Computed values

Formula  Space group  System  Method  Remark  Surface energy [J/m^2]
tetragonal cobalt gallium germanide CoGaGe(100) surface  P4/nmm, #129  11.8 Å thick  DFT-LDA  -  1.3
orthorhombic intermetallic La$_{2}$HfZrPt$_{2}$(001) surface  Ibam, #72  9.3 Å thick  hybrid DFT (HSE06)  doubtful: it includes the strain energy of another functional's geometry  1.4
orthorhombic intermetallic Ba$_{2}$ZnAl$_{2}$(010) surface  Immm, #71  6.8 Å thick  vdW-DF  doubtful: it includes the strain energy of another functional's geometry  0.8
rhombohedral scandium zinc nitride Sc$_{3}$ZnN(10$\bar{1}$0) surface  R$\bar{3}$c, #167  3.5 Å thick  DFT (r2SCAN)  -  1.6
NaIO3  Pnma  (100) surface, 9.6 Å film  DFT (PBEsol)  -  0.3
tetragonal gold indium antimonide Au$_{3}$InSb$_{2}$(110) surface  I4/mmm, #139  11.2 Å thick  vdW-DF  doubtful: it includes the strain energy of another functional's geometry  0.4
monoclinic intermetallic Au$_{5}$Ag$_{2}$(001) surface  C2/c, #15  11.2 Å thick  DFT (r2SCAN)  -  1.1
rhombohedral intermetallic Ir$_{2}$CoAl$_{4}$(0001) surface  R$\bar{3}$m, #166  19.9 Å thick  BEEF-vdW  -  1.6